{"formula": "baddeleyite (ZrO₂)", "case": "Ge–Ta complex (GeZr–TaZr)", "xc": "PBE0", "binding energy (positive if they attract) (Ge_Zr(+1) + Ta_Zr(+1) → Ge_Zr–Ta_Zr(+2)) [eV]": -0.07, "binding energy (positive if they attract) (Ge_Zr(0) + Ta_Zr(+1) → Ge_Zr–Ta_Zr(+1)) [eV]": 0.20, "binding energy (positive if they attract) (Ge_Zr(-2) + Ta_Zr(+1) → Ge_Zr–Ta_Zr(-1)) [eV]": 0.46}
{"formula": "monoclinic C₁₂H₆KN₄O₂S", "sg": "P2₁/m", "case": "(010) facet, outermost layer O, subsurface KC₁₂N₄H₆S, from the bulk band edges", "xc": "r2SCAN+rVV10", "ionization energy [eV]": 4.89}
{"formula": "La3ZnGaSe7", "sg": "P63", "case": "Al on Zn's site", "xc": "r2SCAN+rVV10 with HSE06 band edges", "transition level above valence band (+1/0) [eV]": 1.22, "transition level below conduction band (+1/0) [eV]": 1.24, "transition level above valence band (0/-1) [eV]": 1.69, "transition level below conduction band (0/-1) [eV]": 0.76}
{"formula": "orthorhombic ordered Sn₀.₈₇₅Ge₀.₁₂₅O₂", "sg": "Immm", "case": "(100) facet, outermost layer 4 O, subsurface Sn₇GeO₈, from the bulk band edges", "xc": "DFT (r2SCAN)", "ionization energy [eV]": 8.16}
{"formula": "monoclinic ordered Hf₀.₅Zr₀.₅O₂", "sg": "Pc", "case": "F–Y complex (FO–YHf), ordered alloy", "xc": "PBE0", "transition level above valence band (+1/0) [eV]": 0.80, "transition level above valence band (0/-2) [eV]": 5.75}
{"formula": "Mg2ZnP2", "sg": "P3m1", "case": "C on P's site, site 1c at 2/3 1/3 0.13", "xc": "hybrid DFT (HSE06)", "transition level above valence band (0/-1) [eV]": 0.00, "transition level below conduction band (0/-1) [eV]": 1.65}
{"formula": "triclinic C₄H₈Li₂O₈", "sg": "P1̄", "case": "O vacancy (VO), 2i position, fractional coordinates 0.47, 0.02, 0.72", "xc": "r2SCAN+rVV10 with HSE06 band edges", "remark": "further charges may be stable", "unpaired electrons (charge +2)": 0.00, "unpaired electrons (charge +1)": 1, "unpaired electrons (charge 0)": 0.00}
{"formula": "orthorhombic SiS₂", "case": "Ti replacing Si (TiSi)", "xc": "hybrid DFT (HSE06)", "transition level above valence band (0/-1) [eV]": 2.70, "transition level below conduction band (0/-1) [eV]": 1.14}
{"formula": "tetragonal Ag₂BaAs₂", "sg": "I4/mmm", "case": "(101) facet, outermost layer As, subsurface Ag", "xc": "DFT (r2SCAN)", "surface energy [J/m²]": 0.63}
{"formula": "hexagonal Al₅Ba₃", "sg": "P6₃/mmc", "case": "(101̄1) facet, outermost layer Ba, subsurface Ba and Al", "xc": "DFT (r2SCAN)", "work function [eV]": 2.08}
{"formula": "BaLa2ZnO5", "sg": "I4/mcm", "case": "(102) surface, ending in La over O", "xc": "DFT (r2SCAN)", "empty surface states below conduction bottom [eV]": 0.33, "tensile surface stress averaged over directions [N/m]": 0.4}
{"formula": "Ge₀.₆₂₇Si₀.₃₇₃", "sg": "Fd3̄m", "case": "random-alloy phase", "xc": "hybrid DFT (HSE06)", "calculated band gap with spin-orbit coupling [eV]": 0.99, "least direct gap at the points calculated [eV]": 2.00, "calculated gap bowing [eV]": 0.17, "experiment": "Si0.373Ge0.627 (alloy, amorphous): optical gap 1.51 eV (film, hydrogenated (a-SiGe:H), Tauc gap, Ge fraction from XPS, Tauc plot)"}
{"formula": "CaCu4Al8", "sg": "I4/mmm", "case": "(101) surface, ending in half a plane of Al over Al and Cu2Al2 and, on the other side, ending in half a plane of Al over CaCu2Al2", "xc": "DFT (r2SCAN)", "mean surface energy [J/m²]": 1.26, "mean tensile surface stress averaged over directions [N/m]": 1.5}
{"formula": "LaV0.5Sc0.5O3", "sg": "Pnma", "case": "random alloy", "xc": "r2SCAN+U", "formation energy [eV per atom]": -3.59}
{"formula": "orthorhombic YbCeSe₃", "sg": "Cmcm", "case": "(011) facet, outermost layer Se, subsurface Se, Se and Ce₂Yb₂", "xc": "r2SCAN+rVV10", "surface energy [J/m²]": 0.65}
{"formula": "57R-SiC", "case": "(101̄1) facet, outermost layer SiC, subsurface SiC, SiC and Si₂C₂", "xc": "DFT (r2SCAN)", "mean surface energy [J/m²]": 3.69, "mean tensile surface stress averaged over directions [N/m]": -0.7, "experiment": "SiC (phase not stated): mean surface energy 2.8 J/m² (ceramic)"}
{"formula": "tetragonal InAgSe₂", "case": "Mg replacing In (MgIn), at the chemical potential limit most favorable to the defect", "xc": "r2SCAN+rVV10 with HSE06 band edges", "formation energy with Fermi level at valence band top (charge +1) [eV]": 1.59, "formation energy with Fermi level at valence band top (charge 0) [eV]": 0.92, "formation energy with Fermi level at valence band top (charge -1) [eV]": 0.97}
{"formula": "monoclinic Ag₅YSr₂S₆", "sg": "C2/m", "xc": "r2SCAN with HSE06 band edges", "n type limit below conduction band [eV]": 1.07}
{"formula": "tetragonal AlAuTe₂", "sg": "P4₂/m", "case": "electron self-trapping", "xc": "r2SCAN+rVV10", "remark": "no self-trapped carrier was found", "trapping energy [eV]": 0.00}
{"formula": "tetragonal PtPd₃S₄", "sg": "P4₂/m", "case": "(101) facet, outermost layer Pd, subsurface 2 S", "xc": "DFT (r2SCAN)", "tensile surface stress averaged over directions [N/m]": 0.2}
{"formula": "rutile GeO₂", "case": "As–F complex (AsGe–FO)", "xc": "DFT (r2SCAN)", "metastable transition level above valence band (+2/+1) [eV]": 1.88, "metastable transition level above valence band (+1/0) [eV]": 1.69}
{"formula": "hexagonal Ba₃LiN", "sg": "P6₃/mmc", "case": "(112̄0) facet, outermost layer Ba, subsurface LiBaN", "xc": "r2SCAN+rVV10", "surface energy [J/m²]": 0.35}
{"formula": "tetragonal ordered In₀.₅Al₀.₅P", "sg": "I4̄2d", "case": "Al vacancy (VAl), at the chemical potential limit most favorable to the defect", "xc": "r2SCAN with HSE06 band edges", "formation energy with Fermi level at valence band top (charge +3) [eV]": 0.83, "formation energy with Fermi level at valence band top (charge +2) [eV]": 1.46, "formation energy with Fermi level at valence band top (charge +1) [eV]": 1.76, "formation energy with Fermi level at valence band top (charge 0) [eV]": 3.38, "formation energy with Fermi level at valence band top (charge -2) [eV]": 5.86, "formation energy with Fermi level at valence band top (charge -3) [eV]": 7.47}
{"formula": "rhombohedral ordered MgSe₀.₅S₀.₅", "sg": "R3̄m", "case": "Co replacing Mg (CoMg)", "xc": "hybrid DFT (HSE06)", "transition level above valence band (0/-1) [eV]": 2.03, "transition level below conduction band (0/-1) [eV]": 0.87}